Formula & Symmetry & System & Method & Remark & Result \\
\hline
La3MoW2N6 & C2/m & - & r²SCAN & - & ΔE_f -1.18 eV atom⁻¹ \\
Ti2InN & P63/mmc & Se substituting for N, 1 in 8 & r²SCAN & - & substitutional energy 3.94 eV \\
rhombohedral VTiCN & R3m & oxygen dopant on a nitrogen site (next to 6 Ti), 1 out of 8 & HSE & - & average DOS within approximately ±0.4 eV of the Fermi level 0.325 states/eV per atom \\
IrSbP & P21/c & (010) surface, 12.3 Å film & sX-LDA & - & valence band maximum below the vacuum level 5.16 eV \\
Pt2B & P63/mmc & Zr substituting for Pt, 1 in 16 & GGA-PBEsol & - & average DOS within approximately ±0.4 eV of the Fermi level 0.433 states/eV per atom \\
rhombohedral CsSrBr3 & R-3 & neutral bromine vacancy defect, 30-site supercell & DFT-LDA & doubtful: a missing or small moment may come from starting with too little spin, or none & net spin magnetic moment per cell 0.000 μ_B; max. atomic spin moment m_s 0.000 μ_B \\
tetragonal Ta2Mo3(110) surface & P4/mmm & 9.0 Å slab & DFT-LDA & doubtful: it includes the strain energy of another functional's geometry & surface formation energy 3.28 J/m^2 \\
Sr4CaCdPNBi2 & P4mm & - & GGA-PBEsol & - & computed band gap 0.00 eV \\
orthorhombic La2Cu2O5 & Pbam & calcium dopant on a lanthanum site, 1 out of 8 & AM05 & - & average DOS within approximately ±0.4 eV of the Fermi level 0.241 states/eV per atom \\
Fe2CoPdNi2 & - & (100) film, about 11 Å thick (on the ordered crystal's own axes) & GGA-PBEsol & - & electron work function 4.40 eV \\
GeSi5 & P2/c & - & sX-LDA & - & computed band gap 0.77 eV \\
Li2HfCl6 & - & bromine dopant on a chlorine site in a sheet, 1 out of 24 & r2SCAN+D3(BJ) & doubtful: it includes the strain energy of another functional's geometry & substitutional energy 0.47 eV \\
Mn3Rh & - & film, in (111) orientation,, thickness ≈ 8 Å, Fe substituted for the outermost Mn & GGA-PBEsol & doubtful & magnetization M 0.24 μB/atom \\
tetragonal Mg4Ag4Bi3Sb & I4mm & - & OFR2 & - & average DOS within approximately ±0.4 eV of the Fermi level 0.208 states/eV per atom \\
SnSi4 & C2/c & - & optPBE-vdW & - & computed HOMO-LUMO energy gap ΔE_HL 0.188 eV \\
Na3CrCl6 & P-31c & - & r2SCAN+rVV10 & - & computed maximum gap around the Fermi energy 2.794 eV; computed HOMO-LUMO energy gap ΔE_HL 2.794 eV \\
orthorhombic PdAu6Al & Fmmm & - & r²SCAN & - & average DOS within approximately ±0.4 eV of the Fermi level 0.302 states/eV per atom \\
hexagonal TiCo3(0001) surface & P63/mmc & 10.3 Å slab & r2SCAN+rVV10 & doubtful & electron work function 4.92 eV \\
Ca2Mg4Zn & R-3m & (0001) surface, 7.4 Å film & r²SCAN & doubtful & average DOS within approximately ±0.2 eV of the Fermi level 0.545 states/eV per atom \\
trigonal YScN2 & P-3m1 & phosphorus dopant on a nitrogen site (next to 6 Y), 1 out of 24 & DFT-LDA & doubtful: the k-points may have missed a band edge, or a crossing of bands & computed HOMO-LUMO energy gap ΔE_HL 0.192 eV \\
monoclinic CaPtSi(010) surface & P21/c & 11.5 Å slab & r²SCAN & - & surface formation energy 1.13 J/m^2 \\
Ge3SiC4 & Cm & (010) surface, 13.0 Å film & HSE & doubtful: it includes the strain energy of another functional's geometry & surface formation energy 1.03 J/m^2 \\
tetragonal TaAu(110) surface & P4/mmm & 12.2 Å slab & r²SCAN & - & computed band gap 0.00 eV \\
tetragonal V4Cr3Ga & P4/mmm & - & r2SCAN+rVV10 & - & average DOS within approximately ±0.4 eV of the Fermi level 0.809 states/eV per atom \\